According to r2SCAN, a neutral vacant C site (Va_{C}) (site 4 of 4) in Sn2Si5C4Ge3 (space group P1) (28-atom cell) has a largest shift of a host atom of 0.657 Å.
According to MS1, CaY2Se4 (space group Imma) has a hole mass (harmonic mean over directions) of 0.733 m_e.
According to WC, a neutral Mg vacancy (11-fold site) in SrMg6Au4 (space group P-6m2) (33-atom cell, from the pure elements) (remark: doubtful: it includes the strain energy of another functional's geometry) has a formation energy of 1.9 eV.
At the rev-vdW-DF2 level, an atomically thin sheet of WMoSSe3 (space group Pm) (2 layers) (remark: doubtful) shows an electron effective mass of 0.65 electron masses.
At the vdW-DF2 level, neutral Ta on the Nb site (Ta_{Nb}) (site 2 of 2) in TaNb2MoS8 (space group Cm) (24-atom cell, from the pure elements) (remark: doubtful: it includes the strain energy of another functional's geometry) shows a formation energy of 0.0 eV.
According to PBEsol, the (10-10) surface of Co3Zn (space group R-3m) (5.1 Å film) has a surface energy of 2.3 J/m².
At the r2SCAN level, a neutral vacant Ge site (Va_{Ge}) in BaPd2Ge (space group P6_3/mmc) (32-atom cell) shows a mean outward shift of the defect site's first shell of neighbours of -0.011 Å and a largest shift of a host atom of 0.025 Å.
At the HSE06 level, Ga substituting for Zn (10-fold site) in LuZn12 (space group C2/m) (1 in 24) shows a density of states within about 0.4 eV of the Fermi level of 0.187 states/eV per atom.
According to HSE06+D3(BJ), an atomically thin sheet of PdSeS (space group P3m1) (1 layer) (remark: doubtful: this k-mesh is coarse for a metal) has an ionization energy of 5.9 eV.
At the optB88-vdW level, Fe on the Ru site (Fe_{Ru}) in Mo2RuAl5 (space group P4/mmm) (1 in 4) (remark: doubtful: it includes the strain energy of another functional's geometry) shows a substitution energy of -0.5 eV.
According to PBEsol, a neutral vacant Sc site (Va_{Sc}) in ScRuPb2O6 (space group P2_1/c) (40-atom cell) (remark: not the ground state) has a mean outward shift of the defect site's first shell of neighbours of 0.124 Å and a largest shift of a host atom of 0.572 Å.
At the PBEsol level, YAgCu(110) surface (space group I4mm) (5.0 Å film) shows a calculated band gap of 0.0 eV.